Simulation summary

- amorphous InGaZnO4 of low density (5.53 g/cm³), Zn atom (neighbours O at 1.96, 1.99, 2.02 and 2.04 Å; nearest metal In at 2.99 Å; 2.67 Å from the defect) at interstitial H (charge +1; as a hydroxyl; nearest metals Zn at 2.4 Å, Zn at 2.5 Å, Zn at 2.7 Å, In at 3.1 Å and Ga at 3.4 Å): HSE06 on r2SCAN geometries (remark: such values missed their lab check; a learned potential made the glass; includes a lasting rearrangement of the glass) C_Q (e²qQ/h) of ⁶⁷Zn 10.9 MHz, quadrupolar asymmetry parameter η$_Q$ 0.86
- amorphous In-Ga-Zn-O (In:Ga:Zn = 1:1:4), Zn atom (bonded to 4 O; 3.31 Å from the defect) at an O vacancy holding one H (charge +1; as H on metal; the missing O was bonded to 1 In and 3 Zn; nearest metals Zn at 1.7 Å, Zn at 1.9 Å, In at 2.2 Å, Zn at 2.5 Å and Ga at 3.6 Å): HSE06 on r2SCAN geometries (remark: such values missed their lab check; a learned potential made the glass) C_Q (e²qQ/h) of ⁶⁷Zn -19.2 MHz
- amorphous oxide of In and Zn in the atomic ratio 1:3, Zn atom (bonded to 3 O and 1 H; to 5 O without the defect; 1.74 Å from the defect) at an O vacancy holding one H (charge -1; as H on metal; the missing O was bonded to 1 In and 3 Zn; nearest metals Zn at 1.5 Å, Zn at 2.0 Å, Zn at 2.1 Å, In at 2.1 Å and In at 3.5 Å): HSE06 on r2SCAN geometries (remark: such values missed their lab check; a learned potential made the glass; it may ionize in a larger cell; metals trap two of the electrons, and in HSE06 such forms are almost never as stable as charge +1) C_Q (e²qQ/h) of ⁶⁷Zn -16.0 MHz
- amorphous In-Ga-Zn oxide (In:Ga:Zn = 1:1:2), Zn atom (bonded to 4 O at 1.90 to 2.24 Å), defect-free, quenched sample 1: r2SCAN with semicore states (remark: such values missed their lab check; a learned potential made the glass) C_Q (e²qQ/h) of ⁶⁷Zn 32.1 MHz
- amorphous oxide of Ga and Zn in the atomic ratio 1:5, Zn atom (bonded to 4 O at 1.93 to 2.11 Å) (the lower in coupling of 2 such), quenched structure 1, no defects: LAK on r2SCAN geometries (remark: such values missed their lab check; a learned potential made the glass) C_Q (e²qQ/h) of ⁶⁷Zn -21.6 MHz
- amorphous oxide of In and Zn in the atomic ratio 1:5, Zn atom (bonded to 4 O; 2.39 Å from the defect) at interstitial H (charge +1; as a hydroxyl; nearest metals Zn at 2.3 Å, Zn at 2.4 Å, Zn at 2.4 Å, Zn at 2.5 Å and Zn at 2.9 Å): HSE06 on r2SCAN geometries (remark: such values missed their lab check; a learned potential made the glass; includes a lasting rearrangement of the glass) C_Q (e²qQ/h) of ⁶⁷Zn -17.4 MHz
- amorphous oxide of In and Zn in the atomic ratio 1:1, Zn atom (bonded to 4 O; 3.55 Å from the defect) at interstitial H (charge -1; as a hydroxyl; nearest metals Zn at 2.4 Å, Zn at 2.5 Å, In at 2.5 Å, In at 2.6 Å and In at 2.7 Å): LAK on r2SCAN geometries (remark: such values missed their lab check; a learned potential made the glass; it may ionize in a larger cell; metals trap two of the electrons, and in HSE06 such forms are almost never as stable as charge +1; includes a lasting rearrangement of the glass) C_Q (e²qQ/h) of ⁶⁷Zn 25.7 MHz
- amorphous In-Ga-Zn-O (In:Ga:Zn = 5:1:6), Zn atom (bonded to 4 O at 1.92 to 2.00 Å), quenched structure 2, no defects: DFT (r2SCAN) (remark: such values missed their lab check; a learned potential made the glass) C_Q (e²qQ/h) of ⁶⁷Zn 9.9 MHz, quadrupolar asymmetry parameter η$_Q$ 0.50